When the Li_Au defect (next to 5 Au, 4 Ca and 1 Sc) in CaScAu4 (space group P4/mmm, No. 123) (1/16 substitution) is calculated with PBEsol, the energy of substitution is 0.3 eV.

When the C_O defect in Sc3SnO (space group Pm-3m, No. 221) (1/8 substitution) is calculated with OFR2 (remark: doubtful: it includes the strain energy of another functional's geometry), the energy of substitution is 3.2 eV.

We ran HSE06 on Sc substituting for Ca in CaCu2O3 (space group Pmmn) (1 in 8) (remark: doubtful: the cells may differ in a second way, such as a distortion that only some of them made, so their differences needn't come from the stated change) and found that its energy of substitution is -3.1 eV.

When the Hg_Ag defect in Au6Ag2Zn3 (space group C2/m, No. 12) (1/6 substitution) is calculated with PBEsol, the energy of substitution is 0.3 eV.

When the Sr_La defect (13-fold site) in La6CoTe2 (space group P31m, No. 157) (1/18 substitution) is calculated with r2SCAN+SOC (remark: doubtful: it includes the strain energy of another functional's geometry), the energy of substitution is 0.4 eV.

We ran HSE06 on the Zr_V defect in VFe4AlSi2 (space group R-3m, No. 166) (1/4 substitution) (remark: doubtful: it includes the strain energy of another functional's geometry) and found that its energy of substitution is 1.4 eV.

We ran r2SCAN-L on the Zn_Ge defect in Pd2Ge (space group I4/mmm, No. 139) (1/8 substitution) (remark: doubtful: it includes the strain energy of another functional's geometry) and found that its energy of substitution is 0.1 eV.

We ran r2SCAN+rVV10 on the Sc_Ru defect in L12 NbRu3 (space group Pm-3m, No. 221) (1/24 substitution) (remark: doubtful) and found that its energy of substitution is 0.3 eV.